The (100) surface of CaRu₂GeAs (I4mm) (6.3 Å thick layer) was studied in r²SCAN+rVV10, where its average DOS within approximately ±0.2 eV of the Fermi level equals 0.683 states/eV per atom.
A (110) slab of TiRuIrAl (thickness ≈ 11 Å, Tl substituted for the outermost Al) was studied in SG4, where its average DOS within approximately ±0.2 eV of the Fermi level equals 0.590 states/eV per atom.
The (10-11) surface of WB₂ (R-3m) (12.3 Å thick layer) was studied in r2SCAN meta-GGA, where its average DOS within approximately ±0.2 eV of the Fermi level equals 0.280 states/eV per atom.
Within r²SCAN+rVV10, the (100) surface of TiRh₂Al (I4/mmm) (8.2 Å thick layer) is found to have an average DOS within approximately ±0.2 eV of the Fermi level of 0.666 states/eV per atom.
Within optB88-vdW, the (110) surface of ZrAuZn₂ (Fm-3m) (9.0 Å thick layer) (remark: doubtful) is found to have an average DOS within approximately ±0.2 eV of the Fermi level of 0.468 states/eV per atom.
The (110) surface of Pd5Au4Bi (P4/mmm) (9.5 Å film) was studied in HSE06 hybrid DFT, where its average DOS within approximately ±0.2 eV of the Fermi level equals 0.266 states/eV per atom.
Within r2SCAN meta-GGA, the (11-20) surface of RhPt₂Ga₂ (P-3m1) (8.2 Å thick layer) is found to have an average DOS within approximately ±0.2 eV of the Fermi level of 0.464 states/eV per atom.
The (101) surface of Mn₂B (I4/mcm) (6.3 Å thick layer) was studied in DFT (PBEsol) (remark: doubtful), where its average DOS within approximately ±0.2 eV of the Fermi level equals 1.286 states/eV per atom.
ScVFe₂ (P4/mmm) was studied in WC, where its average DOS within approximately ±0.2 eV of the Fermi level equals 0.612 states/eV per atom.
SrAu₂Zn₂ (P4/nmm) was studied in GAM (remark: doubtful: the k-mesh, or the interpolation on it, may be too coarse), where its average DOS within approximately ±0.2 eV of the Fermi level equals 0.475 states/eV per atom.
Within DFT (PBEsol), the (11-20) surface of BaTiH₄ (R-3m) (6.9 Å thick layer) is found to have an average DOS within approximately ±0.2 eV of the Fermi level of 0.411 states/eV per atom.
Within r2SCAN meta-GGA, the (110) surface of L21 ScPd₂In (9.2 Å thick layer) is found to have an average DOS within approximately ±0.2 eV of the Fermi level of 0.450 states/eV per atom.
The (110) surface of Zr4Zn3Al (P4/mmm) (8.6 Å film) was studied in r²SCAN+SOC, where its average DOS within approximately ±0.2 eV of the Fermi level equals 0.887 states/eV per atom.
Within PBEsol+SOC, NpNi₂Ge₂ (I4/mmm) (remark: not the ground state; doubtful) is found to have an average DOS within approximately ±0.2 eV of the Fermi level of 2.372 states/eV per atom, a maximum atom-resolved spin moment of 0.081 Bohr magnetons and a magnitude of the largest atomic orbital magnetic moment of 0.135 Bohr magnetons.
Mg4IrCu (P4/mmm) was studied in HSE03, where its average DOS within approximately ±0.2 eV of the Fermi level equals 0.253 states/eV per atom.
Within DFT (PBEsol), CoCuAl₂ (Fm-3m) is found to have an average DOS within approximately ±0.2 eV of the Fermi level of 0.520 states/eV per atom, a mean Fermi velocity ⟨v_F⟩ of 5.470 10⁵ m/s, a shear modulus (VRH average) of 70.11 GPa, an E_VRH of 183.7 GPa, an elastic modulus C11 of 202.6 GPa and an elastic modulus C12 of 140.9 GPa.
Within DFT (PBEsol), the (001) surface of Pd₈AuZn₂ (C2/m) (11.8 Å thick layer) is found to have an average DOS within approximately ±0.2 eV of the Fermi level of 0.890 states/eV per atom.
The (110) surface of Nb₄W₃Mo₄ (C2/m) (8.9 Å thick layer) was studied in HISS, where its average DOS within approximately ±0.2 eV of the Fermi level equals 0.542 states/eV per atom.
Within DFT (PBEsol), the (010) surface of Cu₂SnTe₃ (Imm2) (6.4 Å thick layer) is found to have an average DOS within approximately ±0.2 eV of the Fermi level of 0.146 states/eV per atom.
The (100) surface of Zr₂Co₂Sn (P4/mbm) (7.1 Å thick layer) was studied in MGGAC, where its average DOS within approximately ±0.2 eV of the Fermi level equals 0.862 states/eV per atom.
Within HISS, the (001) surface of Au₄Cu₄Ge (I4/mmm) (3.8 Å thick layer) (remark: doubtful) is found to have an average DOS within approximately ±0.2 eV of the Fermi level of 0.425 states/eV per atom.
Within HISS, L21 TiCu₂Al is found to have an average DOS within approximately ±0.2 eV of the Fermi level of 0.312 states/eV per atom and a mean Fermi velocity ⟨v_F⟩ of 6.864 10⁵ m/s.
A (110) film of LiNi2Si (about 10 Å thick, with Mg for the outermost Li) was studied in rMS-RPBEl (remark: doubtful), where its average DOS within approximately ±0.2 eV of the Fermi level equals 0.559 states/eV per atom.
Within r²SCAN+rVV10, the (110) surface of CaF2-type FeSi₂ (5.7 Å thick layer) is found to have an average DOS within approximately ±0.2 eV of the Fermi level of 0.658 states/eV per atom.